DFT-PBEsol gives In2BAlN4 (space group I-4) (+2% biaxial strain in the (001) plane) an a of 4.655 Å, a lattice constant c of 8.313 Å, a volumetric mass density of 5.962 g/cm3, a mean NN distance of 1.792 Å, a d<sub>min</sub>(In–first shell) of 2.157 Å and a maximum distance from In to its first-shell neighbors of 2.220 Å.
DFT-PBE gives Fe<sub>5</sub>SiC<sub>2</sub> (space group Fmm2, orthorhombic) an a of 7.855 Å, a b of 7.867 Å and a lattice constant c of 9.629 Å.